First-principles data

crystal & symmetry & case & method & remark & result \\
\hline
unsupported (100) slab of rutile SnO2 (space group P42/mnm) containing 6 cation layers & - & 2 adsorbed NH3 per face in a 2×1 cell (30 Å²) & r2SCAN+rVV10 & not checked against measurements & surface energy (mean of both faces, relative to the crystal and free NH3 at 0 K) 0.1 J/m²; energy relative to the bulk rutile (P42/mnm) phase and free NH3 at 0 K 23.0 meV per cation; energy change from the bare film (per NH3 taken up, negative if favorable) -1.526 eV \\
an isolated pair of neutral Be and O atoms & - & lowest electronic state found, spin-unrestricted & scalar-relativistic Hartree-Fock & unlike r2SCAN's & net number of unpaired spins (0.15 Å apart) 2; net number of unpaired spins (0.6 Å apart) 2; net number of unpaired spins (0.7 Å apart) 2; net number of unpaired spins (0.8 Å apart) 2 \\
a-InZnO (In:Zn = 5:1) & - & O atom (bonded to 3 In and 1 Zn; 2.93 Å from the defect) at an O vacancy holding one H (charge +1; as H on metal; the missing O was bonded to 3 In; nearest metals In at 2.1 Å, In at 2.3 Å, In at 2.5 Å, In at 3.1 Å and In at 3.2 Å) & r²SCAN & not checked against measurements; a learned potential made the glass; without the cell's charged background, about 0.2 eV higher per unit of positive charge; with the core hole its sign may differ & initial-state O 1s binding-energy shift (relative to its element's mean in the defect-free film) 0.05 eV; initial-state O 1s binding-energy shift (relative to the same atom without the defect) 0.11 eV \\
zinc-blende ZnTe & - & carbon on the tellurium site & HSE & a further charge may be stable & highest stable charge 0.00 e; lowest stable charge -2 e \\
TiN(100) (clean surface) & - & reaction RuO4 → RuO3* + O* at a full inhibitor layer of HCOOH (bound by HCOOH → CHO2* + ½ H2; 5.6 per nm²), less one molecule per cell,, surface cell area 1.78 nm² & r2SCAN+rVV10 & - & Bader charge of the reacting Ti atom at the transition state 2.04 e; Bader charge of the reacting Ru atom at the transition state 1.68 e; Bader charge of the reacting O atom at the transition state -0.93 e \\
amorphous InGaZnO4 (a-InGaZnO4) & - & 13 O atoms (those within 4 Å of the defect) at an O vacancy (charge 0; the missing O was bonded to 3 In; nearest metals In at 1.7 Å, In at 1.8 Å, In at 2.1 Å, Zn at 3.1 Å and In at 3.2 Å) & r²SCAN & not checked against measurements; a learned potential made the glass & mean initial-state O 1s binding-energy shift (relative to the same atoms without the defect) 0.03 eV \\
NH3(ads) layer on MoSi2(110) (tetragonal phase, Mo/Si-term.) & - & supercell area of 1.25 nm² & r2SCAN+rVV10//rev-vdW-DF2 & not checked against measurements; the program warned about an electronic state & mean adsorption energy per adsorbate (negative if bound) (5.6 per nm²) -0.90 eV \\
gas-phase fragmentation of Mn(OH) into atomic manganese and OH & - & - & PBE0-D3(BJ)//ωB97X-D3(BJ) & not checked against measurements & bond dissociation energy at 0 K 3.44 eV \\
dissociation of Al(acac)* into Al* and acac* on Cu(111) & - & acac: acetylacetonate & rev-vdW-DF2 & - & Al-O distance in the transition state (breaking bond) 3.03 Å; magnitude of the transition state's imaginary frequency (rigid slab) 13 cm-1; net Bader charge on the adsorbate in the transition state 0.04 e; zero-point correction to the forward barrier -0.06 eV \\
amorphous Al2O3 with 7.2 OH per nm² & - & reaction O-H* + MoCl5 → O-MoCl4* + HCl at a full inhibitor layer of ethanol (bound by EtOH + OH* → C2H5O* + H2O; 5.4 per nm²), less one molecule per cell,, 1.11 nm² cell, gas at 10 Pa & transition-state theory on HSE06-D3(BJ)//r2SCAN+rVV10 & not checked against measurements; from a constrained structure, not a true saddle; one patch of a glass that a learned potential made; the slab has a lower form; with estimated vibrations & log10 of the rate constant of the reaction from the adsorbed state in s⁻¹ (400 °C) -0.5 \\
quartz (silica) & No. 154 & carbon-nitrogen pair (C_Si–N_O), charge 0, spin 1/2, about C1 symmetry, nucleus: O with 2 Si at 1.61 Å, 2.74 Å from the atom with the most spin & HSE & - & isotropic ¹⁷O hyperfine coupling a -3.41 MHz; axial ¹⁷O hyperfine coupling b (A∥ = a + 2b) -5.12 MHz; quadrupole coupling eQVzz/h of ¹⁷O -5.46 MHz; field-gradient asymmetry η 0.29; net spin on the atom (in its Voronoi cell) 0.027 electrons; net s spin on the atom (in its PAW sphere) 0.001 electrons \\
bare Mo(110) & - & tricarbonyl(cycloheptatriene)molybdenum adsorbed on a full inhibitor layer of pyridine (bound by pyridine → C5H4N* + ½ H2; 4.6 per nm²), 1.54 nm² cell, gas at 10 Pa & transition-state theory on rev-vdW-DF2//r2SCAN+rVV10 & not checked against measurements; with estimated vibrations & log10 of the equilibrium fractional coverage by the intact molecule, ignoring reactions (250 °C) -9.7 \\
cleavage of the Si-N bond in Si(NHSiH3)2(OH)-NHSiH3 (Si3N4 cluster model) by aqueous HF in the presence of H3PO4 & - & explicit solvation by 3 extra waters, 1 molar etchant in preassociated form, associative channel & PBE0-D3(BJ)/SMD//B3LYP-D4 & this method missed its lab check; another path, with a much lower barrier, may be taken instead; ωB97M-V's Si-N barriers are far below those from measured etch rates & Gibbs energy barrier at 25 °C (largest rise from the reactants or any minimum reached first, even off the path) 83.1 kJ/mol; log10 of the Eyring rate per bond in s⁻¹ (25 °C, 1 mol/L of preassociated etchant) -1.8 \\
gaseous InMe2(NH2) & - & name: amidodimethylindium & binary-encounter-Bethe (BEB) theory on Hartree-Fock orbitals with an ωB97M-V threshold & not checked against measurements & peak total electron-impact ionization cross section 13.3 Å²; electron energy at the peak of the ionization cross section 74 eV \\
InGaZnO4:Sc (R3m, 25% substitution on the In site, [Sc] = 3.1×10²¹ cm⁻³) & - & crystalline, separate Ga and Zn layers, periodic dopants (q = 0), undoped r2SCAN cell, w/o SOC & LAK on r2SCAN geometries & not checked against measurements & shift of the valence band edge on doping (aligned at the host's cores) 0.002 eV; spectral weight kept by the valence band edge 99 %; share of the valence band edge on Sc 0.1 %; shift of the conduction band edge on doping (aligned at the host's cores) 0.278 eV; spectral weight kept by the conduction band edge 95 %; share of the conduction band edge on Sc 1.9 % \\
non-crystalline Al2SiO5 & - & one Ar atom, at rest in the lowest-energy site of one cell, centered 2.45 Å from the nearest atom of the pristine glass, shortest contact Ar–O 2.71 Å & r2SCAN+rVV10 & a learned potential made the glass & harmonic wavenumber of the guest with the glass held still (highest mode) 220 cm-1; harmonic wavenumber of the guest with the glass held still (2nd highest mode) 160 cm-1; harmonic wavenumber of the guest with the glass held still (3rd highest mode) 130 cm-1 \\
clean W(110) & - & reaction benzotriazole → C6H4N3* + H* (by C-H scission), surface cell area 1.13 nm² & r2SCAN+rVV10 & - & C-H distance at the transition state (a bond that the reaction breaks) 1.57 Å; lower bound on the transition state's imaginary frequency 1205 cm-1 \\
Si2H6/CoSi2(111) (Si-terminated, Si precoverage 16.1 nm⁻²) & - & supercell area of 1.12 nm² & RPBE//rev-vdW-DF2 & the same calculation in rev-vdW-DF2 missed its lab check on clean surfaces & adsorption energy (negative if bound) 0.24 eV; change in adsorption energy from the clean surface (positive if weaker) 0.05 eV \\
TiSi2 (titanium disilicide) & No. 70 & O at a vacancy trap on the Ti sublattice, relative to the defect-free crystal, O adjacent to 2 Si, H2O as O source and H2 as by-product, pure Ti as reservoir for the removed Ti & r²SCAN & not checked against measurements & solution energy (without zero-point energy) 4.00 eV; solution energy (with zero-point energy) 3.77 eV \\
Al (aluminum) & No. 225 & pure shear stress on the (111) plane in the [11-2] direction & RPBE & the same calculation in r2SCAN missed its lab check; in r2SCAN an instability sets in before the peak & ideal shear strength (first peak of the true stress) 3.06 GPa \\
polar orthorhombic (Pca21) HfO2 with Sr on 3.12% of the cation sites and compensating vacancies on 1.56% of the O sites & - & (001) film, +2% epitaxial strain, one Hf31SrO63 SQS supercell & r²SCAN & not checked against measurements & mean static permittivity (at fixed strain) 24.9; static permittivity normal to the film (at fixed strain) 26.0; mean optical permittivity 4.63; static permittivity along the long axis a (at fixed strain) 20.8; static permittivity along b (at fixed strain) 27.8; static permittivity along the polar axis c (at fixed strain) 26.0 \\
V_O + 2 F near the a-Al2O3/a-InGaZnO4 interface & - & 6.6 Å deep in a-InGaZnO4, measured from interface 2 & HSE & one site in one model; a lower structure may be missing; not checked against measurements & binding energy (positive if bound) relative to 2 separate atoms of interstitial F 6.3 Å into the amorphous InGaZnO4 (Fermi level at the VBM of amorphous InGaZnO4) -3.42 eV; binding energy (positive if bound) relative to 2 separate atoms of interstitial F 6.3 Å into the amorphous InGaZnO4 (Fermi level at mid-gap of amorphous InGaZnO4) 1.83 eV \\
fragmentation of adsorbed CH2CCHCCH into CH2CCH and CHC adspecies on Al-terminated RuAl(100) & - & - & harmonic transition-state theory on rev-vdW-DF2 & this method missed its lab check on barriers & log10 of the forward rate constant in s⁻¹ (200 °C) 0.0; log10 of the forward rate constant in s⁻¹ (300 °C) 2.4; log10 of the forward rate constant in s⁻¹ (400 °C) 4.1; log10 of the backward rate constant in s⁻¹ (300 °C, per site at unit coverages) 6.6; log10 of the reaction probability per collision from the gas (300 °C) 0.0 \\
adsorbate-free Ru(0001) against model SiOCH (methylated a-SiO2, 2.8 Si-bound CH3 and 1.4 OH per square nanometre) & - & initial uptake of tricarbonyl(2,3-dimethylbutadiene)ruthenium after the inhibitor 3-hexyne (100 Pa; a full layer wherever it stays), gas-phase precursor at a pressure of 10 Pa & transition-state theory on rev-vdW-DF2//r2SCAN+rVV10 (no better than guessing on published processes) & this method missed its lab check on sticking probabilities; first steps on ideal surfaces, not a film's selectivity; one patch of a glass that a learned potential made; the limits are for a further step that takes 1 s or no time; the slab may have a lower form; this approach missed its lab check on selectivity; uptake on Ru(0001) is rough; uptake on SiOCH may be too low & lower limit of log10 of the uptake rate on Ru(0001) over that on SiOCH (250 °C) -10.3; lower limit of log10 of the uptake rate on Ru(0001) over that on SiOCH (350 °C) -8.6; upper limit of log10 of the uptake rate on Ru(0001) over that on SiOCH (250 °C) -7.8; upper limit of log10 of the uptake rate on Ru(0001) over that on SiOCH (350 °C) -6.2 \\
reaction RhH(PF3)4(g) + Al(C2H5)3(g) → RhAl(s) + 4 PF3(g) + 3 C2H4(g) + 2 H2(g) & - & - & r2SCAN+rVV10//rev-vdW-DF2 & this method missed its lab check, putting depositions too far uphill & electronic reaction energy 3.44 eV; reaction free energy with each gas at 1 bar (200 °C) -1.89 eV; reaction free energy with each gas at 1 bar (300 °C) -2.85 eV; reaction free energy with each gas at 1 bar (400 °C) -3.80 eV \\
the reaction Ir(CH2CHCH)(CO)3* → Ir(CO)3* + CH2CHCH* on Al/Ir-terminated IrAl(110) & - & - & RPBE//rev-vdW-DF2 & this method puts whole depositions too far uphill & reaction energy (each species adsorbed separately) -0.47 eV \\
the gas-phase ion-pair formation e⁻ + InMe2(acac) → InMe(acac)⁺ + CH3⁻ + e⁻ & - & acac: acetylacetonato & r2SCAN-D4//ωB97X-D3(BJ) & not checked against measurements & thermochemical threshold energy at 0 K 8.51 eV \\
InP (space group F-43m) doped with 7.3×10²⁰ cm⁻³ Se occupying 3.7% of the P sublattice & - & without spin-orbit coupling, r2SCAN+rVV10 cell size and shape kept as before doping, periodically spaced neutral dopants & HSE06 on r2SCAN geometries & this method missed its lab check; the sampled k-points may miss some valleys & optical effective mass of the electrons 0.277 m_e; unscreened plasma energy 1.90 eV \\
gas-phase dissociative electron attachment e⁻ + TeH(SiMe3) → TeH + SiMe3⁻ & - & - & ωB97M-V//ωB97X-D3(BJ) & not checked against measurements & thermochemical threshold energy at 0 K 2.02 eV \\
an isolated pair of neutral Ti and Cs atoms & - & lowest electronic state found & scalar-relativistic r2SCAN & - & highest occupied orbital energy (0.7 Å apart) -2.50 eV; highest occupied orbital energy (0.8 Å apart) -3.51 eV; highest occupied orbital energy (0.9 Å apart) -3.58 eV; highest occupied orbital energy (1 Å apart) -3.86 eV; highest occupied orbital energy (1.1 Å apart) -3.74 eV; highest occupied orbital energy (1.2 Å apart) -3.60 eV \\
a-InGaZnO (In:Ga:Zn = 4:2:3) & - & O atom (bonded to 4 In at 2.19 to 2.29 Å), quenched sample no. 1, free of defects & r²SCAN & such values missed their lab check; a learned potential made the glass & quadrupole coupling C_Q of ¹⁷O 1.87 MHz; field-gradient asymmetry η 0.68 \\
SiH2N(C(CH3)(NCH(CH3)2))(CH(CH3)2)* dissociation to SiH2* + iPr-MeAMD* over the nickel-terminated (100) facet of δ-Ni2Si (lattice constants b < a < c) & - & iPr-amd: N,N'-diisopropylacetamidinate & rev-vdW-DF2 & this method missed its lab check & activation barrier from the adsorbed reactant 0.53 eV \\